Computed values

- pristine W(110), HfCl4 adsorbed on a full inhibitor layer of diethyl sulfide (bound by Et2S → C2H5S* + C2H5*; 2.7 per nm²), less one molecule per cell,, 1.48 nm² cell: r²SCAN+rVV10 (remark: not checked against measurements) molecular adsorption energy (negative if bound) -2.40 eV
- amorphous SiO₂ with 4.1 OH per 100 Å² of surface, tricarbonyl(trimethylenemethane)ruthenium adsorbed on a full inhibitor layer of butylphosphonic acid (bound by BuPO3H2 + OH* → PC4H10O3* + H2O; 3.4 per nm²), less one molecule per cell,, 1.45 nm² cell: optB88-vdW//r²SCAN+rVV10 (remark: not checked against measurements; one patch of a glass that a learned potential made; the slab has a lower form) molecular adsorption energy (negative if bound) -0.95 eV
- pristine Ru(0001), dichlorobis(cyclopentadienyl)hafnium adsorbed on a full inhibitor layer of acetylacetone (enol) (bound by Hacac → C5H7O2* + ½ H2; 2.5 per nm²), 1.57 nm² cell: optB88-vdW//r²SCAN+rVV10 (remark: not checked against measurements) molecular adsorption energy (negative if bound) -1.12 eV
- non-crystalline Si₃N₄ with 4.3 surface NH₂ and 4.3 surface NH per square nanometer, HfCl4 adsorbed on a full inhibitor layer of butylamine (bound by BuNH2 → C4H11N*; 1.7 per nm²), less one molecule per cell,, 1.16 nm² cell: ωB97M-V//r²SCAN+rVV10 (remark: not checked against measurements; one patch of a glass that a learned potential made; the slab has a lower form) molecular adsorption energy (negative if bound) -2.92 eV